Computed values

one-shot HSE06 on r²SCAN+rVV10 orbitals and geometries predicts that a free-standing (101) film of 5 cation layers cut from tetragonal (P42/nmc) HfO2 (indexed on a 3.6 × 3.6 × 5.2 Å cell, with 3 HCl taken up on each face per 45 Å² cell) (remark: not checked against measurements) has an energy of the parent bulk crystal relative to the bulk monoclinic (P21/c) phase of 155.5 meV per cation. r²SCAN on r²SCAN+rVV10 geometries gives a free-standing Hf0.5Zr0.5O2 slab (parent phase: polar orthorhombic Pca21, orientation: (011), cation layers: 8) (polar axis c, Hf and Zr in alternate planes, 1×2 cell, with 3 × (OH⁻ added on the positive face and H⁺ added on the negative face) per 75 Å² cell) (remark: not checked against measurements) an energy of the parent bulk crystal relative to the bulk monoclinic (P21/c) phase of 54.6 meV per cation. r²SCAN+rVV10 predicts that a nonpolar o-phase (Pbcn) ZrO2 (110) film with 4 layers of metal ions and vacuum on both sides (indexed on a 5.0 × 5.6 × 5.2 Å cell, with 2 H2O taken up on each face per 39 Å² cell) (remark: not checked against measurements) has an energy of the parent bulk crystal relative to the bulk monoclinic (P21/c) phase of 142.5 meV per cation.